First-principles data

HSE06 predicts that the K interstitial paired with Mg incorporated on the Si sublattice in low quartz (SiO₂) (ground-state structure at each charge state q) (remark: the supercell may bias an open shell's anisotropy; depends on the cell's size; not checked against measurements) has a slope of the defect formation energy versus biaxial strain in the (001) plane (tensile positive) for charge state 0 of -214 meV/%, a strain derivative of the defect formation energy for uniaxial stress along [100] (tensile strain positive), charge state 0, minimum over defect orientations of -156 meV/% and a dE_f/dε for uniaxial stress ∥ [100] (ε > 0 in tension, q = 0, max. over orientations) of -37 meV/%.
r2SCAN gives the H interstitial paired with Ti incorporated on the Mg sublattice in rocksalt MgO (ground-state structure at each charge state q) (remark: the supercell may bias an open shell's anisotropy; not checked against measurements) a dE_f/dε_∥ ((001) biaxial strain, tension positive, charge state -1, EF = E_VBM) of -182 meV/%, a dE_f/dε for uniaxial stress ∥ [110] (ε > 0 in tension, q = -1, EF = E_VBM, min. over orientations) of -94 meV/% and an upper limit over orientations of the formation energy vs. tensile strain slope, uniaxial stress along [110], charge -1, Fermi energy at the valence band edge of -79 meV/%.
DD-r2SCAN gives Hf incorporated on the Y sublattice paired with Ca incorporated on the Y sublattice in cubic Y₂O₃ (ground-state structure at each charge state q) (remark: the supercell may bias an open shell's anisotropy; unreliable, as a carrier is only weakly bound; not checked against measurements) a minimum dE_f/dε over defect orientations for biaxial tensile strain in the (001) plane, q = -1, EF at the VBM of 24 meV/%, a max. slope of formation energy vs. (001) biaxial tensile strain across orientational variants of the defect, q = -1, EF = VBM of 34 meV/%, a dE_f/dε for uniaxial stress ∥ [110] (ε > 0 in tension, q = -1, EF = E_VBM, min. over orientations) of -5 meV/% and an upper limit over orientations of the formation energy vs. tensile strain slope, uniaxial stress along [110], charge -1, Fermi energy at the valence band edge of 27 meV/%.
HSE06 gives Cl incorporated on the O sublattice paired with C incorporated on the Al sublattice in α-Al₂O₃ (ground-state structure at each charge state q) (remark: the supercell may bias an open shell's anisotropy; not checked against measurements) a dE_f/dε_∥ ((001) biaxial strain, tension positive, charge state +1, EF = E_VBM) of -217 meV/%, a dE_f/dε for uniaxial stress ∥ [100] (ε > 0 in tension, q = +1, EF = E_VBM, min. over orientations) of -122 meV/% and an upper limit over orientations of the formation energy vs. tensile strain slope, uniaxial stress along [100], charge +1, Fermi energy at the valence band edge of -30 meV/%.
DD-r2SCAN gives N incorporated on the O sublattice paired with Al incorporated on the Si sublattice in zircon-type ZrSiO₄ (ground-state structure at each charge state q) (remark: the supercell may bias an open shell's anisotropy; not checked against measurements) a dE_f/dε_∥ ((001) biaxial strain, tension positive, charge state +3, EF = E_VBM) of -207 meV/%, a dE_f/dε for uniaxial stress ∥ [100] (ε > 0 in tension, q = +3, EF = E_VBM, min. over orientations) of -118 meV/% and an upper limit over orientations of the formation energy vs. tensile strain slope, uniaxial stress along [100], charge +3, Fermi energy at the valence band edge of -79 meV/%.
r2SCAN gives F on O's site next to Zr on Hf's site in monoclinic HfO2 (space group P21/c) (in its lowest form at each charge) (remark: the supercell may bias an open shell's anisotropy; not checked against measurements) a slope of the defect formation energy versus biaxial strain in the (001) plane (tensile positive) for charge state 0 of -32 meV/% and a ∂E_form/∂ε for [100] uniaxial loading with free lateral relaxation, tensile strain positive, charge 0 of -34 meV/%.
HSE06 predicts that the H interstitial paired with Ca incorporated on the Ga sublattice in monoclinic Ga₂O₃ (ground-state structure at each charge state q) (remark: the supercell may bias an open shell's anisotropy; not checked against measurements) has a dE_f/dε_∥ ((001) biaxial strain, tension positive, charge state +1, EF = E_VBM) of -262 meV/% and a dE_f/dε (uniaxial stress ∥ [100], tensile ε > 0, q = +1, EF = E_VBM) of -81 meV/%.
HSE06 predicts that F on O's site next to a vacancy of La in rhombohedral LaAlO3 (space group R-3c) (in its lowest form at each charge) (remark: rough, as the host's stress is far from linear; the supercell may bias an open shell's anisotropy; not checked against measurements) has a slope of the defect formation energy versus biaxial strain in the (001) plane (tensile positive) for charge state 0 of 0 meV/%, a strain derivative of the defect formation energy for uniaxial stress along [100] (tensile strain positive), charge state 0, minimum over defect orientations of -8 meV/% and a dE_f/dε for uniaxial stress ∥ [100] (ε > 0 in tension, q = 0, max. over orientations) of 15 meV/%.
HSE06 gives Ca on Zr's site next to Nb on Zr's site in monoclinic ZrO2 (space group P21/c) (in its lowest form at each charge) (remark: the pair may not be bound; the supercell may bias an open shell's anisotropy; not checked against measurements) a dE_f/dε_∥ ((001) biaxial strain, tension positive, charge state -3, EF = E_VBM) of -285 meV/% and a dE_f/dε (uniaxial stress ∥ [100], tensile ε > 0, q = -3, EF = E_VBM) of -159 meV/%.
HSE06 gives Al incorporated on the Si sublattice paired with Al incorporated on the Si sublattice in beta-Si₃N₄ (space group P6₃/m) (ground-state structure at each charge state q) (remark: the supercell may bias an open shell's anisotropy; not checked against measurements) a dE_f/dε_∥ ((001) biaxial strain, tension positive, charge state -1, EF = E_VBM) of -251 meV/%, a dE_f/dε for uniaxial stress ∥ [100] (ε > 0 in tension, q = -1, EF = E_VBM, min. over orientations) of -99 meV/% and an upper limit over orientations of the formation energy vs. tensile strain slope, uniaxial stress along [100], charge -1, Fermi energy at the valence band edge of -59 meV/%.
HSE06 predicts that N incorporated on the O sublattice paired with N incorporated on the O sublattice in α-quartz GeO₂ (space group P3₁21) (ground-state structure at each charge state q) (remark: the supercell may bias an open shell's anisotropy; not checked against measurements) has a dE_f/dε_∥ ((001) biaxial strain, tension positive, charge state +1, EF = E_VBM) of 130 meV/%, a dE_f/dε for uniaxial stress ∥ [100] (ε > 0 in tension, q = +1, EF = E_VBM, min. over orientations) of -12 meV/% and an upper limit over orientations of the formation energy vs. tensile strain slope, uniaxial stress along [100], charge +1, Fermi energy at the valence band edge of 117 meV/%.